DFT results

orthorhombic BiY3As (Pnma) was studied in r²SCAN+rVV10, where its average Bader charge of Y equals 1.37 e, its average Bader charge of Bi equals -1.99 e and its average Bader charge of As equals -2.12 e. K3Ce3ZrS8 (R-3m) was studied in r²SCAN+rVV10, where its CBM effective mass equals 0.96 m_0. Within r2SCAN meta-GGA, orthorhombic Ga4Cu4La3 (Immm) is found to have a volume-normalised absorption cross-section of a small spherical particle in water over 400–700 nm of 25 μm²/μm³ and a volume-normalised absorption cross-section of a small spherical particle in water over 700–1350 nm of 6.1 μm²/μm³. Within r2SCAN meta-GGA, monoclinic ZrCdLi2Se4 (P2/m) is found to have a ΔE_hull of 59 meV/atom, an atomization energy per atom of 3.79 eV per atom and a density of 5.15 g/cm³.